We ran DD-r²SCAN + one-dimensional multiphonon theory with HSE06 coupling on Pd on Ga's site in beta-Ga2O3 in C2/m (on the Ga site with 6 O neighbours at a mean 2.00 Å, net spin 1 μB at charge 0 and 2 μB at charge -1) (remark: the host also self-traps holes; from an extrapolated curve; other routes probably dominate; such values missed their lab check badly, and real capture can be far faster) and found that its direct multiphonon capture cross-section at 300 K (hole capture at charge -1) is 7.7e-24 cm².
When the tin-calcium pair (Sn$_\text{Hf}$–Ca$_\text{Hf}$) in monoclinic hafnium(IV) oxide in P2$_{1}$/c, monoclinic (charge -1, spin 1/2, about C1 symmetry, nucleus: Sn with 6 O at 2.00 to 2.13 Å, part of the defect, 2.0 Å from the atom with the most spin) is calculated with r²SCAN on HSE06 geometries (remark: this charge is never the stable one), the net spin on the atom (in its Voronoi cell) is -0.006 electrons.
We ran r²SCAN+rVV10 on rev-vdW-DF2 geometries on an ordered monolayer of the phosphonic acid C12H27O3P (R-PO(OH)2 → RPO3H* + ½ H2, R = dodecyl) on bare Ru(10-10) (3.49 molecules per nm², 2 per cell) (remark: this kind of calculation missed its lab check; such changes were mostly too negative) and found that its change in work function on coating is -1.21 eV.
We ran r²SCAN+rVV10 on the reaction Hf-O + NH3 → Hf-NH2 + H-O of one molecule with one Hf-O bond in non-crystalline HfAl$_{2}$O$_{5}$ (at one 2.07 Å bond picked as typical, with the attacked Hf bonded to 7 O, and the leaving O to 1 Al and 2 Hf at angles of 109° and 114° to the bond, before the molecule comes) (remark: a learned potential made the glass) and found that its Bader charge of the attacked Hf is 2.65 e and its Bader charge of the leaving O is -1.41 e.
When splitting of chemisorbed C$_{2}$H$_{5}$ into adsorbed C$_{2}$H$_{4}$ and a hydrogen adatom on Al-terminated NiAl(100) is calculated with harmonic transition-state theory on RPBE//rev-vdW-DF2, the log10 of the forward rate constant in s⁻¹ (200 °C) is 1.1, the log10 of the forward rate constant in s⁻¹ (300 °C) is 3.0, the log10 of the forward rate constant in s⁻¹ (400 °C) is 4.3 and the log10 of the backward rate constant in s⁻¹ (300 °C, per site at unit coverages) is 0.3.
When SiHN(CH$_{3}$)$_{2}$* → N(CH$_{3}$)$_{2}$* + SiH* on the Mo/Si-terminated tetragonal MoSi$_{2}$(110) surface is calculated with r²SCAN+rVV10//rev-vdW-DF2 (remark: not checked against measurements), the reaction energy (each species adsorbed separately) is 0.20 eV.
When an In atom (bonded to 4 O at 2.04 to 2.14 Å) in non-crystalline In-Ga oxide of metal composition In:Ga = 3:1 (defect-free, quenched sample 6) is calculated with LAK on r²SCAN geometries (remark: such values missed their lab check, which had only other elements; a learned potential made the glass), the quadrupole coupling C_Q of ¹¹⁵In is 341 MHz.
When W on Cd's site in zinc-blende CdTe in F-43m (in its lowest form at each charge) is calculated with DFT-HSE06 (remark: not checked against measurements), the relaxation volume (charge 0) is -6.6 Å³, the slope of the formation energy with tensile biaxial strain in the (001) plane (charge 0, minimum over orientations) is -45 meV/%, the slope of the formation energy with tensile biaxial strain in the (001) plane (charge 0, maximum over orientations) is 40 meV/%, the slope of the formation energy with tensile strain under uniaxial stress along [110] (charge 0, minimum over orientations) is -22 meV/% and the slope of the formation energy with tensile strain under uniaxial stress along [110] (charge 0, maximum over orientations) is 20 meV/%.
We ran r²SCAN molecular dynamics on the recoil ejection of SiH from the surface of (2×1)-reconstructed silicon (100) surface with one hydrogen atom bonded to each dimer atom (kick 50° from the outward normal at a random open azimuth to the group SiH as a whole, which has 3 Si-Si bonds to the surface and whose Si lies 1.39 Å below the highest atom, 1.18 nm² cell at 0 K, one trajectory after a recoil of 10.14 eV, the departing fragment being the kicked atoms with any ligands that hung on them, less any that have broken away) and found that its kinetic energy of the departing fragment along the normal (at 155.13 fs) is 0.06 eV and its kinetic energy of the departing fragment along the normal (at 259.48 fs) is 0.07 eV.
We ran rev-vdW-DF2//r²SCAN+rVV10 on the reaction Zn* + F* + H(Me2amd)(g) → Zn(Me2amd)* + HF(g) (Me2amd = N,N'-dimethylacetamidinate) at the added Zn atom (originally bonded to 5 F) on ZnF$_{2}$(110) with a single ZnF$_{2}$ unit added (1.65 nm² cell) (remark: not checked against measurements) and found that its reaction energy of the ligand's uptake is -0.51 eV.
We ran DFT-r2SCAN on V-doped ZnO (P63mc, 6.25% of Zn sites substituted, 2.6×10²¹ cm⁻³) (periodic array of neutral dopants, at the undoped r2SCAN lattice, site symmetry 3m) (remark: not checked against measurements) and found that its mean nearest-neighbor distance of V is 1.919 Å, its shortest nearest-neighbor distance of V is 1.917 Å, its longest nearest-neighbor distance of V is 1.920 Å, its displacement of V from the lattice site is 0.04 Å, its magnetic moment per dopant is 2.06 μB and its mean nearest-neighbor distance of the replaced atom in the undoped host is 1.973 Å.
We ran G0W0@ωB97X-D3(BJ)//ωB97X-D3(BJ) on gaseous WCp(CO)2 (name: dicarbonyl(cyclopentadienyl)tungsten) (remark: not checked against measurements; a ground state's spin is unsure) and found that its binding energy of occupied level 19 (counted from the highest, with levels of like energy grouped) is 18.1 eV, its binding energy of occupied level 20 (counted from the highest, with levels of like energy grouped) is 18.2 eV, its binding energy of occupied level 21 (counted from the highest, with levels of like energy grouped) is 18.2 eV, its binding energy of occupied level 22 (counted from the highest, with levels of like energy grouped) is 18.5 eV, its binding energy of occupied level 23 (counted from the highest, with levels of like energy grouped) is 18.6 eV and its binding energy of occupied level 24 (counted from the highest, with levels of like energy grouped) is 18.7 eV.
When the band of the N-H stretch of NH bonded to Hf and Si (one mode per cell) at the reacting site after the step N-H* + N-HfCl3* → (N)2HfCl2* + HCl (earlier: HfCl4 binds at N-H and loses Cl as HCl) on β-Si$_{3}$N$_{4}$(0001) with surface densities of 6.0 nm⁻² for NH$_{2}$ and 6.0 nm⁻² for NH (1.5 nm² cell) is calculated with r²SCAN+rVV10 (remark: the product may have lower forms), the mean length of the stretching bonds is 1.020 Å and the Cartesian force constant between the bond's two atoms (along the bond) is 39.4 eV/Å².
We ran DD-PBE0 on HSE06 geometries on Ge on Si's site next to S on O's site in α-quartz SiO2 in P3221 (charge -1, spin 1/2, about C1 symmetry, nucleus: Ge with 3 O at 1.81 to 1.84 Å and 1 S at 2.39 Å, part of the defect and with the most spin) (remark: a lower, rearranged state exists; the sign means little, as η is near 1) and found that its quadrupole coupling eQVzz/h of ⁷³Ge is 43.3 MHz.
We ran r²SCAN+rVV10//rev-vdW-DF2 on Si2H6 adsorbed on Ir(111) precovered with 2.5 Me-amd per nm² (1.61 nm² cell, Me-amd: N,N'-dimethylacetamidinate) (remark: the same calculation in rev-vdW-DF2 missed its lab check on clean surfaces; it may split as it lands) and found that its adsorption energy (negative if bound) is -0.48 eV.
We ran r²SCAN + T-matrix on lithium at an interstitial site (Li$_\text{i}$) in zinc-blende boron nitride (charge +1) (remark: not checked against measurements; the defect's scattering is probably a little low; a charged defect's resonance can depend on the cell's size) and found that its lowest resonant phonon-scattering frequency (sharp or broad, from the scattering phase shifts) is 23 THz.
When a substitutional sodium impurity at the gallium site (Na$_\text{Ga}$) in wurtzite gallium mononitride in P6$_{3}$mc, hexagonal (charge -2, C3v symmetry, atom: the defect's Na, with 4 N as neighbours) is calculated with DFT-r2SCAN, the on-site force constant (stiffest axis, with all other atoms held) is 9.22 eV/Å², the on-site force constant (middle axis, with all other atoms held) is 9.05 eV/Å² and the on-site force constant (softest axis, with all other atoms held) is 8.07 eV/Å².
We ran HSE06 on r²SCAN geometries on a Zn atom (bonded to 4 O; 3.15 Å from the defect) at an O vacancy (charge 0; the missing O was bonded to 1 Ga and 3 Zn; nearest metals Ga at 1.5 Å, Zn at 1.6 Å, Zn at 2.7 Å, Zn at 2.8 Å and Zn at 3.1 Å) in non-crystalline Ga-Zn oxide of metal composition Ga:Zn = 1:5 (remark: such values missed their lab check; a learned potential made the glass) and found that its quadrupole coupling C_Q of ⁶⁷Zn is -7.9 MHz.
When the O atom (of those within 4 Å) whose 1s level changes most at an O vacancy (charge 0) in amorphous In-Ga oxide (In:Ga = 1:2) is calculated with r²SCAN with half a core hole (remark: such values missed their lab check; a learned potential made the glass; some sites may ionize in a larger cell; some sites include a lasting rearrangement of the glass), the shift of the onset of the O K-edge absorption (relative to the same atom without the defect, highest of 33 sites) is 0.63 eV, the scatter (1σ) of the shift of the onset of the O K-edge absorption (over 33 sites) is 0.36 eV, the shift of the onset of the O K-edge absorption (relative to the same atom without the defect, mean over the 4 sites where it's bonded to 3 Ga) is -0.42 eV, the shift of the onset of the O K-edge absorption (relative to the same atom without the defect, mean over the 9 sites where it's bonded to 2 In and 1 Ga) is -0.37 eV, the shift of the onset of the O K-edge absorption (relative to the same atom without the defect, mean over the 3 sites where it's bonded to 2 In and 2 Ga) is -0.04 eV and the shift of the onset of the O K-edge absorption (relative to the same atom without the defect, mean over the 14 sites where it's bonded to 1 In and 2 Ga) is -0.28 eV.
When the yttrium-carbon pair (Y$_\text{Zr}$–C$_\text{O}$) in monoclinic zirconium(IV) oxide (charge -1, at a 4-fold site of O, C1 symmetry, atom: the defect's C, with 1 O, 3 Zr and 1 Y as neighbours) is calculated with DFT-r2SCAN, the on-site force constant (stiffest axis, with all other atoms held) is 26.6 eV/Å², the on-site force constant (middle axis, with all other atoms held) is 17.6 eV/Å² and the on-site force constant (softest axis, with all other atoms held) is 12.4 eV/Å².
When the gas-phase insertion Pt(CH3)3Cp + SiHCl → Pt(SiHClCH3)(CH3)2Cp is calculated with transition-state theory with Eckart tunneling on PW6B95-D3(BJ)//ωB97X-D3(BJ) (remark: the same calculation in ωB97M-V missed its lab check on rates; may be far slower at low pressure; another path may be far faster), the log10 of the rate constant in cm³ molecule⁻¹ s⁻¹ (100 °C, high-pressure limit) is -17.0, the log10 of the rate constant in cm³ molecule⁻¹ s⁻¹ (200 °C, high-pressure limit) is -16.7, the log10 of the rate constant in cm³ molecule⁻¹ s⁻¹ (300 °C, high-pressure limit) is -16.6 and the log10 of the rate constant in cm³ molecule⁻¹ s⁻¹ (400 °C, high-pressure limit) is -16.4.
We ran G0W0@ωB97X-D3(BJ)//ωB97X-D3(BJ) on gaseous La(iPrCp)2 (name: bis(isopropylcyclopentadienyl)lanthanum) (remark: not checked against measurements) and found that its binding energy of occupied level 25 (counted from the highest, with levels of like energy grouped) is 26.5 eV and its binding energy of occupied level 26 (counted from the highest, with levels of like energy grouped) is 26.8 eV.
We ran optB88-vdW//rev-vdW-DF2 on the surface step H$_{2}$O* → OH* + H* on the Si-terminated (011) facet of MnP-structured RhSi (axis convention b < a < c) at 12.6 Si/nm² precoverage (1.58 nm² cell) (remark: not checked against measurements; the surface itself rearranges; the layer rearranges into a higher form than its reference, and a lower one may exist; the search may have missed a lower arrangement of the layer) and found that its reaction energy (each species adsorbed separately) is -1.13 eV.
We ran HSE06 on r²SCAN+rVV10 geometries on O-deficient, La-doped monoclinic HfO$_{2}$ (P21/c), 6.25% of cation sites holding La and 1.56% of O sites empty for charge neutrality (clamped to the polar phase's (001) plane at 0% biaxial strain, in its own lowest orientation, one quasi-random Hf30La2O63 cell) (remark: not checked against measurements) and found that its highest filled level relative to the polar Pca21 film's (aligned at the anions) is -0.03 eV and its lowest empty level relative to the polar Pca21 film's (aligned at the anions) is 0.11 eV.
We ran PBEsol on HSE06 geometries on an O vacancy (charge 0; 2.7 Å into the amorphous SiO2 from the interface at the Si face (0001) of 4H-SiC; nearest its centre are Si at 1.3 Å, Si at 1.4 Å and O at 2.3 Å) in a stack of 4H-SiC/SiO$_{2}$ heterostructure formed on the polar faces (remark: atoms' shifts narrowly missed their lab check; one small model of the interface) and found that its initial-state O 1s binding-energy shift caused by the defect (one atom 3.2 Å from the defect's centre) is 0.03 eV, its initial-state O 1s binding-energy shift caused by the defect (one atom 3.4 Å from the defect's centre) is -0.01 eV, its initial-state Si 2p binding-energy shift caused by the defect (one atom 3.5 Å from the defect's centre) is -0.05 eV, its initial-state O 1s binding-energy shift caused by the defect (one atom 3.5 Å from the defect's centre) is -0.03 eV, its initial-state C 1s binding-energy shift caused by the defect (one atom 3.7 Å from the defect's centre) is 0.03 eV and its initial-state Si 2p binding-energy shift caused by the defect (one atom 3.8 Å from the defect's centre, the lower in value of 2 sorts there) is -0.01 eV.
When Si$_{3}$H$_{8}$* → SiH$_{3}$SiHSiH$_{3}$* + H* on Ni/Si-terminated NiSi(111) with 1.3 iPr-amd per nm² (1.54 nm² cell, iPr-amd: N,N'-diisopropylacetamidinate) is calculated with RPBE//rev-vdW-DF2 (remark: an adsorbed state may be short-lived; only a state on top of the layer, and a chemisorbed one may have been missed; it may split as it lands; a lower path, on which other bonds change too, may exist; the reactant is unbound in this method, so this means little), the activation barrier from the adsorbed reactant is 1.13 eV.
We ran DFT-r2SCAN on an added sulfur atom in amorphous W$_{2}$N (in one cell, at the most stable site, with nearby atoms W 2.35, W 2.37, W 2.47, W 2.49, W 2.53, N 2.62, N 2.66 Å away) (remark: a most stable site has a host atom moved to another place, and a lower one may have been missed; a learned potential made the glass) and found that its vibrational frequency of S in the fixed host (lowest of three modes) is 306 cm⁻¹, its vibrational frequency of S in the fixed host (middle of three modes) is 384 cm⁻¹ and its vibrational frequency of S in the fixed host (highest of three modes) is 422 cm⁻¹.
When a free-standing 1.3 nm thick (0001) film of TaN in P-6m2 (9 atomic layers, both faces Ta-terminated, with 6.7 O atoms/nm² adsorbed in an ordered layer on the top face) is calculated with DFT-r2SCAN (remark: a slightly lower magnetic state may exist), the density of states at the Fermi level (per atom of the conductor) is 0.308 states/(eV atom).
We ran binary-encounter-Bethe (BEB) theory on G0W0 levels//ωB97X-D3(BJ) on gaseous SnH3(NiPr2) (name: (diisopropylamido)trihydridotin) (remark: not checked against measurements) and found that its electron-impact ionization rate coefficient (Maxwellian electrons, kT = 2 eV) is 7.4e-16 m³/s, its electron-impact ionization rate coefficient (Maxwellian electrons, kT = 3 eV) is 5.6e-15 m³/s, its electron-impact ionization rate coefficient (Maxwellian electrons, kT = 5 eV) is 3.5e-14 m³/s and its electron-impact ionization rate coefficient (Maxwellian electrons, kT = 10 eV) is 1.8e-13 m³/s.
We ran r²SCAN with half a core hole on an O atom (neighbours In at 2.13 Å (which has 5 O), In at 2.13 Å (5 O), In at 2.26 Å (6 O), In at 2.27 Å (6 O)) in amorphous In$_{2}$O$_{3}$ (a-In$_{2}$O$_{3}$) (defect-free, quenched sample 5, 1 eV broadening, energy scale calibrated to ZnO's measured peak) (remark: such values missed their lab check; a learned potential made the glass) and found that its onset of the O K-edge absorption (where the cross-section reaches 0.25 Mb) is 531.67 eV, its centroid of the O K-edge absorption (over 528 to 548 eV) is 538.36 eV, its peak energy of the O K-edge absorption (1st of 2 peaks) is 533.6 eV and its peak energy of the O K-edge absorption (2nd of 2 peaks) is 537.1 eV.
When an isolated 1.24 nm thick (111) slab of titanium disilicide (TiSi$_{2}$) in Fddd, orthorhombic (with a the shortest axis and c the longest, 20 atomic layers, both faces Si-terminated and cut 0.28 Å above the next Si layer, with 4.4 Cl atoms/nm² adsorbed in an ordered layer on the top face) is calculated with DFT-r2SCAN, the density of states at the Fermi level (per atom of the conductor) is 0.473 states/(eV atom).
We ran optB88-vdW//rev-vdW-DF2 on the reaction SiCl$_{4}$* → SiCl$_{3}$* + Cl* on Ru/Si-terminated CsCl-type RuSi(110) with 16.5 Ru per nm² preadsorbed (0.97 nm² cell) (remark: the same calculation in rev-vdW-DF2 missed its lab check on clean surfaces' barriers; the program warned about an electronic state; the saddle is mainly another motion than the bond's breaking; DFT didn't follow the whole path; further bonds break past the saddle) and found that its activation barrier from the adsorbed reactant is 0.09 eV and its energy of the transition state relative to the gas-phase reactant is -0.66 eV.